DFT results

Crystal, Space group, System, Method, Remark, Energy of formation [eV/atom], experiment
CoCuO4, "Cmmm, no. 65", -, LDA, doubtful: it includes the strain energy of another functional's geometry, -0.99, -
Au5Pd, "P4/mmm, no. 123", -, r2SCAN+rVV10, -, -0.05, -
UPt4Cu, "F-43m, no. 216", -, GGA-PBEsol, "doubtful: the cells may be in different spin or electronic states, so their differences needn't come from the stated change", -0.42, -
Fe3CoPtNi7, "Pmmm, no. 47", -, r²SCAN, -, -0.15, -
SrMg2La, Fm-3m, -, WC, -, -0.04, -
InBiTe, "Pnma, no. 62", -, PET-OMat-S (machine-learned potential), doubtful: it relaxed to a cell whose proportions differ from the given one's by over 8%, -0.22, -
Co2Si, "Fm-3m, no. 225", -, r²SCAN, -, -0.06, "Co2Si (Pnma): formation enthalpy -27.6 kcal/mol (298 K, listed as formation energy)"
KOsOBr4, "C2/m, no. 12", -, SevenNet-0 (machine-learned potential), doubtful: it includes the strain energy of another functional's geometry, -0.97, -
PbCuF4, "C2/m, no. 12", -, r²SCAN, -, -2.19, -
ZnHg3Te4, Amm2, -, GGA-PBEsol, -, -0.22, -
Ag2Cu4Au3Sn3, "P3m1, no. 156", -, MS-B86bl, doubtful: it includes the strain energy of another functional's geometry, 0.01, -
Ru3Ir, "Pmm2, no. 25", -, MACE-MPA-0 (machine-learned potential), -, -0.04, -
Mn3Ni, I4/mmm, -, TM, doubtful: it includes the strain energy of another functional's geometry, -0.05, -
W2HfS5Te, "P3m1, no. 156", -, PET-OMat-S (machine-learned potential), doubtful: it includes the strain energy of another functional's geometry, -0.80, -
HfZrRuCo, "F-43m, no. 216", -, GGA-PBEsol, -, -0.49, -
TaHf2SSe5, "Cm, no. 8", -, LDA, doubtful: it includes the strain energy of another functional's geometry, -1.19, -
V7Ru, Im-3m, -, GGA-PBEsol, -, -0.17, -
Tl4CdHgSe4, "P2/m, no. 10", -, GGA-PBEsol, -, -0.24, -
HfV2Se6, C2/m, -, r2SCAN+rVV10, -, -1.05, -
Sr2Ag2NiO2Se2, "I4/mmm, no. 139", -, HSE, doubtful: it includes the strain energy of another functional's geometry, -1.49, -
NaZn2AlSe4, "Ama2, no. 40", -, N12, -, -0.67, -
YSc2As3, I4/mmm, -, vdW-DF-cx, -, -1.51, -
ordered Sc0.625Ga0.375N, "P2/m, no. 10", -, HSE, -, -1.32, -
ScCu5Au4, "C2/m, no. 12", -, SevenNet-0 (machine-learned potential), -, -0.19, -
TiPtO4, "P2/m, no. 10", -, HSE, doubtful: it includes the strain energy of another functional's geometry, -1.88, -
Cu3Ga, Fm-3m, -, AM05, -, -0.11, -
TaW8, I4/mmm, -, r²SCAN, -, -0.05, -
NaCuBi2O2S2, "P-4m2, no. 115", -, HSE06+D3(BJ), doubtful: it includes the strain energy of another functional's geometry, -0.91, -
AgAuNiSn, "P3m1, no. 156", -, PET-OMat-S (machine-learned potential), -, 0.12, -
Co6NiPd, Pm, Pm order with 56% unlike pairs, HSE, doubtful: it includes the strain energy of another functional's geometry, -0.08, -
ordered CoCl0.5I2.5, "Amm2, no. 38", -, r2SCAN+rVV10, -, -0.50, -
Gd2Rh3Al, "R-3m, no. 166", -, HSE, -, -1.03, -